Simulation summary

| crystal | space group | system | method | remark | result |
|---|---|---|---|---|---|
| GeN2Zn | I-42d | carriers: electrons | full matrix elements in PBEsol, on HSE06's bands | - | full-matrix-element electron mobility 1300 cm2/V·s |
| K2PtH4 | P4/mmm | carriers: electrons | full matrix elements in PBEsol, on HSE06's bands | - | full-matrix-element electron mobility 56 cm2/V·s |
| rutile GeO2 | P42/mnm | carriers: electrons | full matrix elements in PBEsol, on HSE06's bands | - | full-matrix-element electron mobility 410 cm2/V·s |
| Bi2O2S | Pnnm | - | full matrix elements in PBEsol, on HSE06's bands | - | full-matrix-element electron mobility 220 cm2/V·s; mobility of holes computed using the full matrix elements 18 cm2/V·s |
| RbTlO2 | R-3m | carriers: electrons | full matrix elements in PBEsol, on HSE06's bands | - | full-matrix-element electron mobility 180 cm2/V·s |
| AlPSi2 | R3m | carriers: electrons | full matrix elements in PBEsol, on HSE06's bands | not converged | full-matrix-element electron mobility 620 cm2/V·s |
| As4Ga2GeZn | I-42m | carriers: both | full matrix elements in PBEsol, on HSE06's bands | not converged | full-matrix-element electron mobility 9300 cm2/V·s |
| AlCuS2 | P-42c | - | full matrix elements in PBEsol, on HSE06's bands | - | full-matrix-element electron mobility 590 cm2/V·s |